## titanium tin oxide TiSnO<sub>4</sub> in P6<sub>3</sub>mc, No. 186
HSE06 results
remark: doubtful: it includes the strain energy of another functional's geometry
E<sub>mix</sub> (ref. TiO<sub>2</sub> and SnO<sub>2</sub>, both P63/mmc): -30.19 meV per atom